Calculated properties

According to r²SCAN+rVV10, Ba6Sb2I3Cl (C2/m) has an average Bader volume per Ba atom of 31.5 Å3, an average Bader volume per Sb atom of 57.4 Å3, an average Bader volume per I atom of 53.3 Å3 and an average Bader volume per Cl atom of 35.6 Å3.
At the DFT-r2SCAN level, BeGeN2 (Pna2_1) shows a c-axis electron effective mass of 0.33 m_e, a b-axis electron effective mass of 0.38 m_e and an electron effective mass along a of 0.42 m_e.
At the DFT-r2SCAN level, Al10Ca7 (R-3m) shows a C11 of 102 GPa, a C12 of 20.4 GPa, a C13 of 22.5 GPa, a C33 of 78.0 GPa, a C44 of 21.9 GPa and a C14 of -0.4 GPa.
According to DFT-r2SCAN, CaCu2GeS4 (I-42m) has a ΔE(VB1–VB2) of 0.23 eV.